Within r2SCAN meta-GGA, rhombohedral C1 Hf1 Ti1 (R3m) (1/1 superlattice) is found to have a crystal density of 8.819 g/cc, an average nearest-neighbor distance ⟨d_NN⟩ of 2.163 Å, a lattice parameter along the a axis of 6.350 Å, a c of 15.43 Å, an average nearest-neighbor distance around Ti (CN = 3) of 2.123 Å and an average nearest-neighbor distance around Hf (CN = 3) of 2.246 Å.
monoclinic As2 Bi1 La2 Pd2 Rh2 Sb1 (P21/m) (2/2 superlattice) was studied in r2SCAN meta-GGA, where its crystal density equals 9.235 g/cc, its average nearest-neighbor distance ⟨d_NN⟩ equals 2.698 Å, its lattice parameter along the a axis equals 9.101 Å, its b lattice parameter equals 4.551 Å, its c equals 10.22 Å and its interaxial angle β in the conventional cell equals 90.72 °.